At the DFT (PBEsol) level, aluminum incorporated on the indium sublattice in La4RhIn [C2/c, No. 15] (substitution level 1/4) shows a near-Fermi-level density of states (DOS, window half-width ≈ 0.4 eV) of 1.062 states/eV per atom. According to r2SCAN+rVV10, a neutral Br vacancy in a sheet of YBr3 (32-atom cell, Br-rich) (remark: doubtful: it includes the strain energy of another functional's geometry) has a formation energy of 4.77 eV. At the DFT (PBEsol) level, a neutral Y-on-Ca antisite in CaYSc2Se4 [P2/m] (32-atom cell) shows a near-Fermi-level density of states (DOS, window half-width ≈ 0.4 eV) of 0.508 states/eV per atom. At the SCAN level, KRbSn2S3 [R-3m] shows a calculated bandgap of 0.80 eV.